[r2SCAN] Hf3C2P in P63/mmc: EFG tensor eigenvalue V_zz for C = 0.32 ×10²¹ V/m², asymmetry parameter of the electric field gradient at C = 0.00, EFG tensor eigenvalue V_zz for P = -0.54 ×10²¹ V/m², asymmetry parameter of the electric field gradient at P = 0.00
[r²SCAN+U] YCrTaO6 in P-31c: EFG tensor eigenvalue V_zz for Y = -2.75 ×10²¹ V/m², asymmetry parameter of the electric field gradient at Y = 0.00, EFG tensor eigenvalue V_zz for Cr = 9.63 ×10²¹ V/m², asymmetry parameter of the electric field gradient at Cr = 0.00, magnitude of e²qQ/h at the Cr site = 34.9 MHz, Cr NQR frequency ν_NQR (highest line) = 17.5 MHz